Computed values

Pca2₁ HfO2 with 12.5% Ce on the cation sites, clamped to the polar phase's (111) plane at 0% biaxial strain, in its own lowest orientation, one quasi-random Hf28Ce4O64 cell | r2SCAN+rVV10 | effective coordination number of Ce 6.7 | mean bond length of Ce 2.268 Å | effective coordination number of Hf 6.8 | mean bond length of Hf 2.136 Å | effective coordination number of O 3.4 | mean bond length of O 2.147 Å